Calculations on Sm3AlO6 [P2_1/c, #14] with r2SCAN+rVV10 yield a formation enthalpy of -3.61 eV atom⁻¹.

Calculations on orthorhombic lanthanum orthotantalate (081) with DFT-r2SCAN (remark: perhaps lowered by a distortion) yield a surface energy per unit area of 1.04 J/m2.

Calculations on trizirconium tetranitride (Zr3N4) [R-3m, #166] with DFT-PBEsol yield a calculated density of 5.74 g/cm3 and a formation energy ΔEcp relative to the most competing phases of 104 meV per atom. Experimentally, Zr3N4 (cubic (c-Zr3N4), I-43d) has a density of 7.15 g/cm³.

Calculations on NaBi4S7 [P-3m1, #164] with r2SCAN+rVV10 yield a calculated density of 5.98 g/cm3, a formation energy ΔEcp relative to the most competing phases of 94 meV per atom, a cohesive energy of 3.23 eV atom⁻¹ and a N(EF) of 0.48 per eV per atom.

With DFT-r2SCAN, we obtain for C14 Laves phase Mg2Cu3Si a modulus of elasticity in shear of 73 GPa and a tensile modulus of 178 GPa.

Calculations on a Mg substitutional on Sc in YSc3S6 [Ia-3, #206] with r2SCAN, against HSE06's band edges yield a donor depth below Ec of 2.00 eV, a dopant acceptor level above the VBM of 0.57 eV and an ionisation energy of the defect's deepest level with respect to the closer band edge of 0.57 eV.

Calculations on Y6PtCu23Zn6 [P3m1, #156] with DFT-PBEsol yield a formation enthalpy of -0.27 eV atom⁻¹.

With the study of a defect (r2SCAN, against HSE06's band edges, with one trapped carrier's self-interaction removed), we obtain for interstitial H in hafnium titanate (HfTiO4) [P2/c, #13] a defect formation energy at mid-gap under the most favorable growth conditions of 0.11 eV.

With DFT-r2SCAN, we obtain for C15 ScAl2 [Fd-3m] a V/N of 18.0 Å³/atom.

With DFT-r2SCAN, we obtain for a neutral Mg vacancy in YMgO [Cmce, #64] (Mg-rich) an E_f of 0.58 eV.

With DFT-r2SCAN, we obtain for K3HgInTeS3 (111) [P2_1/c, #14] a surface energy per unit area of 0.25 J/m2.

Calculations on K3NaZn12O14 [Pm, #6] with r2SCAN+rVV10 yield a magnetic moment of 0.00 Bohr magnetons per atom.

With r2SCAN+D4, we obtain for Sb4Te [R-3m, #166] a calculated density of 6.55 g/cm3, a formation energy ΔEcp relative to the most competing phases of 24 meV per atom and a N(EF) of 0.40 per eV per atom.

Calculations on CuHgBe2InTe5 [P21] with DFT-HSE06 yield a theoretical band gap of 1.62 eV.

Calculations on Nb2VS4 [P21/m] with DFT-r2SCAN yield a V/N of 19.1 Å³/atom.

Calculations on Ta3In2C2 [P6_3/mmc, #194] with DFT-r2SCAN yield a calculated density of 12.13 g/cm3, a cohesive energy of 6.75 eV atom⁻¹ and a N(EF) of 0.32 per eV per atom.

With r2SCAN+rVV10, we obtain for In2AsSe [P-3m1, #164] a modulus of elasticity in shear of 18 GPa and a tensile modulus of 47 GPa.

With DFT (LDA), we obtain for Sc2AsP (10-14) [R-3m, #166] a surface energy per unit area of 0.93 J/m2.

With DFT-r2SCAN, we obtain for the (02-21) surface of Ni2Al2Si [P-3m1] (no spin) an electron work function of 4.56 eV.

Calculations on PoTeO4 [P21/c] (carriers: electrons) with HSE06 with spin-orbit coupling where it matters, over all directions yield a conduction-band effective mass of 1.07 mₑ.

With r2SCAN+rVV10, we obtain for InAl3Te6 [P3_2, #145] a modulus of elasticity in shear of 17 GPa and a tensile modulus of 43 GPa.

With DFT-HSE06, we obtain for NaTaN2 [P4_12_12, #92] a theoretical band gap of 3.31 eV.

Calculations on pyrochlore yttrium dititanate with DFT-r2SCAN yield a formation enthalpy of -3.65 eV atom⁻¹. In experiments on it, the formation enthalpy is -3874 kJ/mol (298 K).

With r2SCAN+rVV10, we obtain for Cu2HgSnTeSe3 (110) [Cm, #8] a surface energy per unit area of 0.48 J/m2.